bilayer of α-In2Se3 (fourfold side up) on α-In2Se3 (fourfold side down) midway between AbBcA BaCcB and AbBcA CbAaC stacking, sites lettered from the bottom, anions in capitals, doped by two symmetric gates, carriers at 300 K, atoms held fixed | r2SCAN+rVV10 (remark: not checked against measurements) | electronic free energy relative to AbBcA BaCcB stacking with 3×10¹³ holes per cm²: 21.94 meV per unit cell | electronic free energy relative to AbBcA BaCcB stacking with 1×10¹³ holes per cm²: 22.02 meV per unit cell | electronic free energy relative to AbBcA BaCcB stacking with 0.3×10¹³ holes per cm²: 21.98 meV per unit cell | electronic free energy relative to AbBcA BaCcB stacking with no carriers: 21.96 meV per unit cell | electronic free energy relative to AbBcA BaCcB stacking with 0.3×10¹³ electrons per cm²: 21.97 meV per unit cell | electronic free energy relative to AbBcA BaCcB stacking with 1×10¹³ electrons per cm²: 21.97 meV per unit cell